DFT results

MgTa2N3 [P63/mcm] | DFT-r2SCAN | L* 72 | CIELAB a* 2 | b* value 2 | CIELAB chroma C* 3
UPS [P4/nmm] | DFT-r2SCAN | L* 66 | CIELAB a* 9 | b* value 6 | CIELAB chroma C* 11
Mg2PdCu2 [R-3m] | DFT-r2SCAN | L* 85 | CIELAB a* 2 | b* value 14 | CIELAB chroma C* 14
Ti2Ir6B [P4/mmm] | DFT-r2SCAN | L* 83 | CIELAB a* -2 | b* value -3 | CIELAB chroma C* 3
ZrTl [P4/mmm] | DFT-r2SCAN | L* 75 | CIELAB a* 0.00 | b* value -2 | CIELAB chroma C* 2
NiCu4Zn3 [Immm] | DFT-r2SCAN | L* 86 | CIELAB a* -3 | b* value 12 | CIELAB chroma C* 12
ScMgIrPt [P4mm] | DFT-r2SCAN | L* 83 | CIELAB a* 0.00 | b* value 13 | CIELAB chroma C* 13
Sn2TaNbSe4 [P-6m2] | DFT-r2SCAN | L* 69 | CIELAB a* 5 | b* value 2 | CIELAB chroma C* 5
Ti2Co3Ge2 [R3m] | DFT-r2SCAN | L* 78 | CIELAB a* -1 | b* value -1 | CIELAB chroma C* 2
NbRhGe [Pnma] | DFT-r2SCAN | L* 79 | CIELAB a* 1 | b* value 3 | CIELAB chroma C* 3
Sc3Pt3Zn2 [P63/mcm] | DFT-r2SCAN | L* 79 | CIELAB a* 2 | b* value 11 | CIELAB chroma C* 11
V5Cr [Cmmm] | DFT-r2SCAN | L* 78 | CIELAB a* -1 | b* value 0.00 | CIELAB chroma C* 1